| Compound | Symmetry | Functional | Remark | Result |
|---|---|---|---|---|
| MnRbKF5 | Pmmm | CHGNet 0.3.0 (machine-learned potential) | - | frequency of the highest optical mode at Γ in the computed cell 432.4 cm^-1 |
| ordered YSc2In0.5Ga0.5C | I4/mmm | vdW-DF2 | - | frequency of the highest optical mode at Γ in the computed cell 500.3 cm^-1; ν (Hill average) 0.191; polycrystalline longitudinal sound velocity 6.156 km/s; transverse sound velocity vt of the polycrystalline aggregate 3.804 km/s; Debye temperature derived from elastic moduli 452.9 K |
| Ba3AsPO2Se6 | P3m1 | MACE-MPA-0 (machine-learned potential) | - | frequency of the highest optical mode at Γ in the computed cell 995.3 cm^-1 |
| ordered Na0.5Li1.5CO3 | P-3m1 | SevenNet-l3i5+D3(BJ) (machine-learned potential) | - | frequency of the highest optical mode at Γ in the computed cell 1451 cm^-1 |
| Al3Ir6Y2B | P-6m2 | PET-OMat-S (machine-learned potential) | - | frequency of the highest optical mode at Γ in the computed cell 529.3 cm^-1 |
| Cs4BiSbO5 | Cm | GGA-PBEsol | - | frequency of the highest optical mode at Γ in the computed cell 676.2 cm^-1 |
| Mg2Hf3TiO10 | Cm | SevenNet-0 (machine-learned potential) | - | frequency of the highest optical mode at Γ in the computed cell 700.7 cm^-1; alloy formation enthalpy from the Cmcm parent compounds MgTi2O5 and MgHf2O5 9.776 meV/atom |
| Pb2Cd6Se4Te3S | Fmm2 | PET-OMat-S (machine-learned potential) | - | frequency of the highest optical mode at Γ in the computed cell 240.3 cm^-1 |
| HgAu2Li2Hf | Cm | MACE-MPA-0 (machine-learned potential) | doubtful: it relaxed to a cell whose proportions differ from the given one's by over 8% | frequency of the highest optical mode at Γ in the computed cell 322.7 cm^-1; alloy formation enthalpy from the C2/m parent compounds HfAu4Hg and HfLi4Hg -244.5 meV/atom |
| LuGaO3 | R-3c | MACE-MPA-0 (machine-learned potential) | - | frequency of the highest optical mode at Γ in the computed cell 684.3 cm^-1 |
| Ca4CuSe5 | Immm | PET-MAD-S 1.6 (machine-learned potential) | - | frequency of the highest optical mode at Γ in the computed cell 247.1 cm^-1 |
| SrSbO3 | R3 | MACE-MPA-0+D3(BJ) (machine-learned potential) | - | frequency of the highest optical mode at Γ in the computed cell 666.4 cm^-1 |
| SrBiCuS2Te | Cmcm | PET-MAD-S 1.6 (machine-learned potential) | - | frequency of the highest optical mode at Γ in the computed cell 259.9 cm^-1 |
| BaPb3V2O8 | Amm2 | MACE-MPA-0 (machine-learned potential) | - | frequency of the highest optical mode at Γ in the computed cell 621.7 cm^-1 |
| BiAg4Sb3O4S4 | I4mm | SevenNet-l3i5+D3(BJ) (machine-learned potential) | - | frequency of the highest optical mode at Γ in the computed cell 467.5 cm^-1 |
| GaBN2 | Amm2 | rev-vdW-DF2 | - | frequency of the highest optical mode at Γ in the computed cell 1353 cm^-1 |
| Ag3ScY2S6 | P31m | SevenNet-0+D3(BJ) (machine-learned potential) | - | frequency of the highest optical mode at Γ in the computed cell 320.7 cm^-1; alloy formation enthalpy from the P3m1 parent compounds YAgS2 and ScAgS2 6.098 meV/atom |
| V2Ta3S8 | C2/m | PET-OMat-S (machine-learned potential) | - | frequency of the highest optical mode at Γ in the computed cell 408.9 cm^-1 |
| PbSn3Se2Te2 | Fmm2 | PET-OMat-S (machine-learned potential) | - | frequency of the highest optical mode at Γ in the computed cell 114.2 cm^-1; alloy formation enthalpy from the Pmm2 parent compounds Pb2SeTe and Sn2SeTe 4.640 meV/atom |
| MnRe3Au4Ga8 | Fmm2 | MACE-MPA-0 (machine-learned potential) | - | frequency of the highest optical mode at Γ in the computed cell 216.8 cm^-1; alloy formation enthalpy from the Pmma parent compounds MnAuGa2 and ReAuGa2 -5.686 meV/atom |
| Li6P2Te7Se | Pm | GGA-PBEsol | - | frequency of the highest optical mode at Γ in the computed cell 399.8 cm^-1 |
| ordered Zn0.8Cd0.2S0.6Se0.4 | Immm | MACE-MPA-0 (machine-learned potential) | - | frequency of the highest optical mode at Γ in the computed cell 272.4 cm^-1 |
| Sb2Te2Se | Cm | BEEF-vdW | - | frequency of the highest optical mode at Γ in the computed cell 174.5 cm^-1; alloy formation enthalpy from the R-3m parent compounds Sb2Te3 and Sb2Se3 7.084 meV/atom |
| ordered Hf0.5Zr0.5Ir2 | F-43m | GGA-PBEsol | - | frequency of the highest optical mode at Γ in the computed cell 262.3 cm^-1; ν (Hill average) 0.282; polycrystalline longitudinal sound velocity 5.136 km/s; transverse sound velocity vt of the polycrystalline aggregate 2.828 km/s; Debye temperature derived from elastic moduli 369.1 K |